Computed values

At the DFT (LDA) level, ZrTiBSe [R3m] shows a DOS within ~0.2 eV of EF of 0.491 states/eV per atom and an average electron speed at the Fermi level of 3.619 10⁵ m/s. According to MACE-MPA-0 (machine-learned potential), ordered Sn0.1Ge0.3Si0.6 [No. 160] (+2.4% biaxial strain in the (0001) plane) has a strain energy Es of 11.66 meV per atom and a direction-averaged in-plane stress σip (positive for tension) of 3.325 GPa. At the BEEF-vdW level, LaPd2Sb [R-3m] shows a DOS within ~0.2 eV of EF of 0.372 states/eV per atom and an average electron speed at the Fermi level of 5.874 10⁵ m/s. At the v2-sregTM level, Sr2Fe2OS2Cl2 [No. 139] (+2% uniaxial strain along [001]) shows a net spin moment of 0.89 Bohr magnetons per atom. According to DFT (PBEsol), VGaF6 [No. 148] has a shear modulus (VRH average) of 39.34 GPa, a VRH Young's modulus of 84.73 GPa, an elastic constant C11 of 74.09 GPa, an elastic constant C12 of -17.92 GPa, an elastic constant C13 of 30.48 GPa and an elastic constant C33 of 114.6 GPa. According to DFT (PBEsol), Sr2CaSbBr3 [No. 123] has a harmonic mean of the directional hole effective masses of 0.291 m_e, a shear modulus (VRH average) of 18.34 GPa, a VRH Young's modulus of 45.67 GPa, an elastic constant C11 of 69.96 GPa, an elastic constant C12 of 6.94 GPa and an elastic constant C13 of 8.34 GPa. According to MACE-MPA-0 (machine-learned potential), TiRhCu [C2/c] (+4.5% biaxial strain in the (010) plane) has a min. optical phonon freq. at Γ (imag. as negative) of 41.80 cm^-1. According to DFT (r2SCAN), InScO3 [No. 74] has an average electron effective mass of 0.35 m_e. According to BEEF-vdW, Zr4GaSi [No. 97] has a DOS within ~0.2 eV of EF of 0.788 states/eV per atom. According to DFT (r2SCAN), SrIn5 [No. 191] (+1.12% shear strain between [11-20] and [0001]) has an average nearest-neighbor distance ⟨dNN⟩ of 3.158 angstrom, a distance from indium to the closest atom in its first coordination shell of 3.005 angstrom and a first-shell In bond distance (max.) of 3.935 angstrom. At the DFT (r2SCAN) level, Rh2CuGe [No. 123] shows a volume of 13.1 Å3/atom. According to DFT (LDA), Y4AlGa3O12 [No. 2] (remark: doubtful: it includes the strain energy of another functional's geometry) has a formation energy per atom of -3.23 eV per atom.